Calculated properties

Task: estimate the PBEsol on r2SCAN geometries result for an extra Zn atom in phosphosilicate glass with one P to eight Si (charge 0, mean over cells' lowest sites) (remark: not checked against measurements; the glass is a bond-switching model).
Answer: solution energy (against bulk Zn) 1.23 eV and solution energy (against a free Zn atom) -0.35 eV

Q: What does DFT (r2SCAN) give for a molybdenum interstitial defect in titanium mononitride (TiN) (space group Fm-3m) (remark: not checked against measurements)?
A: The solution energy (against bulk Mo) is 10.74 eV.

Task: estimate the RPBE on r2SCAN geometries result for a substitutional platinum impurity at the aluminum site in titanium trialuminide (TiAl3) (space group I4/mmm) (the lowest of the inequivalent sites, rich limits set by the pure elements or spontaneous vacancies, ignoring other compounds) (remark: not checked against measurements).
Answer: solution energy (Ti-rich, Pt from bulk Pt) -1.35 eV and solution energy (Al-rich, Pt from bulk Pt) -0.84 eV

Task: estimate the r2SCAN on r2SCAN+rVV10 geometries result for one Ne atom in amorphous silicon oxycarbide with 9% C and no H (modelled as Si42C10O64) (at one cell's lowest site, centred 2.92 Å from the nearest atom of the undisturbed glass, closest contact Ne to O 2.92 Å) (remark: not checked against measurements; the glass is a bond-switching model).
Answer: solution energy (from the free gas, negative if bound) -0.05 eV

Q: What does PBEsol on r2SCAN geometries give for an W atom inserted into amorphous Ru50Ta50 (relaxed from the largest voids, mean over sites) (remark: not checked against measurements; a learned potential made the glass)?
A: The solution energy (against bulk W) is 0.87 eV.

Task: estimate the PBEsol on r2SCAN geometries result for a substitutional copper impurity at the carbon site in tungsten carbide (WC) (space group P-6m2) (rich limits set by the pure elements or spontaneous vacancies, ignoring other compounds) (remark: not checked against measurements).
Answer: solution energy (W-rich, Cu from bulk Cu) 5.90 eV and solution energy (C-rich, Cu from bulk Cu) 6.39 eV

Q: What does DFT (r2SCAN) give for interstitial N in AuAl2 (space group Fm-3m) (most stable site, N next to 4 Al and 1 Au, N taken from N2 gas) (remark: not checked against measurements)?
A: The solution energy (without zero-point energy) is 1.36 eV and the solution energy (with zero-point energy) is 1.36 eV.

Q: What does r2SCAN+rVV10 give for one NO molecule in P2O5-SiO2 glass with an atomic ratio Si:P of 8:1 (model composition Si32P4O74) (at one cell's lowest site, centred 2.77 Å from the nearest atom of the undisturbed glass, closest contact N to O 2.64 Å) (remark: not checked against measurements; the glass is a bond-switching model; the search can miss sites where the gas takes an electron or reacts)?
A: The solution energy (from the free gas, negative if bound) is -0.33 eV and the zero-point correction to the solution energy is 0.03 eV.

Task: estimate the DFT (r2SCAN) result for an oxygen interstitial defect in copper dialuminide (CuAl2) (space group I4/mcm) (most stable site, O next to 4 Al, O taken from O2 gas) (remark: not checked against measurements).
Answer: solution energy (without zero-point energy) -4.03 eV and solution energy (with zero-point energy) -4.00 eV

Q: What does r2SCAN+rVV10 on r2SCAN geometries give for an extra Tl atom in amorphous Si3N4 (charge +3, Fermi level at mid-gap, mean over cells' lowest sites) (remark: not checked against measurements; a learned potential made the glass; charge or spin leaves the guest in some cells; the guest binds to a flaw of the glass in some cells)?
A: The solution energy (against bulk Tl) is 5.24 eV and the solution energy (against a free Tl atom) is 2.89 eV.

Task: estimate the DFT (r2SCAN) result for P trapped at a vacancy of Si in TiSi2 (space group Fddd) (P next to 5 Ti and 9 Si, including the vacancy's formation, P taken from P2 gas, removed Si referred to the pure element) (remark: not checked against measurements).
Answer: solution energy (without zero-point energy) -1.45 eV and solution energy (with zero-point energy) -1.43 eV

Task: estimate the HSE06 on r2SCAN geometries result for an Ru atom inserted into amorphous Y2Si2O7 (charge -1, Fermi level at mid-gap, mean over cells' lowest sites) (remark: not checked against measurements; a learned potential made the glass).
Answer: solution energy (against a free Ru atom) -0.52 eV

Q: What does rev-vdW-DF2 on r2SCAN+rVV10 geometries give for one H2 molecule in amorphous phase of InGaZnO4 (at one cell's lowest site, centred 2.06 Å from the nearest atom of the undisturbed glass, closest contact H to O 2.04 Å) (remark: not checked against measurements; a learned potential made the glass; for the intact gas, which may also react with the glass)?
A: The solution energy (from the free gas, negative if bound) is 0.31 eV.

Task: estimate the r2SCAN+rVV10 result for one N2 molecule in amorphous phase of Si3N4 (at one cell's lowest site, centred 2.63 Å from the nearest atom of the undisturbed glass, closest contact N to N 2.55 Å) (remark: not checked against measurements; a learned potential made the glass; for the intact gas, which may also react with the glass).
Answer: solution energy (from the free gas, negative if bound) 1.02 eV and zero-point correction to the solution energy 0.07 eV

Q: What does RPBE on rescaled r2SCAN geometries give for a nitrogen interstitial defect in rhodium metal (Rh) (space group Fm-3m) (most stable site, N next to 6 Rh, N taken from N2 gas) (remark: the same calculation in r2SCAN missed its lab check on heats of solution)?
A: The solution energy (without zero-point energy) is 1.94 eV and the solution energy (with zero-point energy from r2SCAN) is 1.96 eV.

Q: What does r2SCAN on r2SCAN+rVV10 geometries give for one Xe atom in hydrogenated amorphous carbon (a-C:H) with 36% H (modelled as C96H54) (at one cell's lowest site, centred 2.62 Å from the nearest atom of the undisturbed glass, closest contact Xe to H 2.72 Å) (remark: not checked against measurements; the glass is a bond-switching model)?
A: The solution energy (from the free gas, negative if bound) is 0.21 eV.

Task: estimate the rev-vdW-DF2 on r2SCAN+rVV10 geometries result for one triplet O2 molecule in amorphous phase of Si4O5N2 (at one cell's lowest site, centred 2.77 Å from the nearest atom of the undisturbed glass, closest contact O to O 2.81 Å) (remark: not checked against measurements; a learned potential made the glass; the search can miss sites where the gas takes an electron or reacts).
Answer: solution energy (from the free gas, negative if bound) -0.12 eV

Task: estimate the optB86b-vdW on r2SCAN geometries result for a substitutional germanium impurity at the silicon site in tantalum disilicide (TaSi2) (space group P6222) (remark: not checked against measurements).
Answer: solution energy (against bulk Ge and bulk Si) 0.43 eV

Q: What does r2SCAN+rVV10 give for one CH4 molecule in amorphous SiBCN with 8 at.% H (Si28B24N54C8H10 model) (at one cell's lowest site, centred 3.06 Å from the nearest atom of the undisturbed glass, closest contact H to B 2.61 Å) (remark: not checked against measurements; the glass is a bond-switching model; bonds of the glass change; for the intact gas, which may also react with the glass; counted from a lower form of the glass)?
A: The solution energy (from the free gas, negative if bound) is -0.34 eV and the zero-point correction to the solution energy is 0.06 eV.

Q: What does r2SCAN+rVV10 give for one CH4 molecule in densified form of amorphous SiO2 (at one cell's lowest site, centred 2.45 Å from the nearest atom of the undisturbed glass, closest contact H to O 2.18 Å) (remark: not checked against measurements; the glass is a bond-switching model)?
A: The solution energy (from the free gas, negative if bound) is 0.40 eV and the zero-point correction to the solution energy is 0.12 eV.

Q: What does PBE0-D3(BJ) on r2SCAN+rVV10 geometries give for one Xe atom in hydrogenated amorphous silicon carbide (SiC:H) with 42% H (modelled as Si40C44H60) (at one cell's lowest site, centred 2.2 Å from the nearest atom of the undisturbed glass, closest contact Xe to H 2.53 Å) (remark: not checked against measurements; the glass is a bond-switching model)?
A: The solution energy (from the free gas, negative if bound) is 0.41 eV.

Q: What does PBEsol on r2SCAN geometries give for an Rh atom inserted into amorphous SiO2 (charge +2, Fermi level at mid-gap, mean over cells' lowest sites) (remark: not checked against measurements; a learned potential made the glass)?
A: The solution energy (against bulk Rh) is 6.51 eV and the solution energy (against a free Rh atom) is -0.16 eV.

Task: estimate the RPBE on r2SCAN geometries result for a substitutional manganese impurity at the carbon site in tantalum monocarbide (TaC) (space group Fm-3m) (remark: not checked against measurements).
Answer: solution energy (against bulk Mn and diamond) 4.93 eV

Task: estimate the DFT (r2SCAN) result for an extra Co atom in amorphous HfSiO4 (charge +3, Fermi level at mid-gap, mean over cells' lowest sites) (remark: not checked against measurements; a learned potential made the glass).
Answer: solution energy (against bulk Co) 3.09 eV and solution energy (against a free Co atom) -1.54 eV